Computed values

According to r2SCAN+rVV10, C11H11ClO3 (#4) has a theoretical lowest direct bandgap of 2.49 eV.

According to DFT-r2SCAN, Rh3ZnAl2 (#123) has an E_f of -0.98 eV per atom.